formula	symmetry	system	theory	remark	result
Rb2AgRhCl6	P-3m1, #164	(10-10) face, 12.0 Å thick film	HSE06	-	theoretical minimum direct band gap 3.234 eV
Au3Ag7Zn	P3	-	r2SCAN+SOC	doubtful	N(E) within ~0.4 eV of EF 0.240 states/eV per atom
MgCu2Zn3O6	P31m, #157	-	SevenNet-0 (machine-learned potential)	-	G_Hill 24.51 GPa; E_VRH 69.11 GPa; elastic modulus C11 162.2 GPa; elastic modulus C12 122.4 GPa; elastic modulus C13 102.4 GPa; elastic modulus C33 172.0 GPa
BaSrPtSi	-	(11-20) film, about 11 Å thick (on the ordered crystal's own axes), with K for the outermost Ba	r²SCAN	-	electron work function 2.54 eV
Ti2Au2C	R-3m, #166	(10-11) face, 10.5 Å thick film	r2SCAN+SOC	-	electron work function 3.80 eV
CuIn2Se3Cl	Cm, #8	(010) face, 4.1 Å thick film	HSE06	-	valence band maximum below the vacuum level 6.09 eV
PrAgPb	P63mc, #186	-	sX-LDA	not the ground state	theoretical Eg 0.00 eV
HgI2	-	neutral Hg vacancy in a sheet, 24-site supercell	r²SCAN	doubtful	electron affinity χ 4.68 eV
Hf6TiC4N3	R3m, #160	O replacing N (site 3 of 3), 1 of 12 replaced	r²SCAN	doubtful	N(E) within ~0.4 eV of EF 0.226 states/eV per atom
TiCoCuAl	F-43m, #216	-	PBEsol	-	N(E) within ~0.4 eV of EF 0.753 states/eV per atom
β-KP2BiSe6	-	Ge replacing Bi, 1 of 4 replaced	PBEsol	doubtful: it relaxed to a cell whose proportions differ from the given one's by over 8%	total spin moment ms of the cell 0.713 μB; largest atomic spin magnetic moment 0.056 μB
Cs2NaVI6	P-3m1, #164	neutral I vacancy, 30-site supercell	r²SCAN	-	mean outward NN displacement Δr around the defect 0.232 angstrom; maximum host-atom displacement Δr_max 0.310 angstrom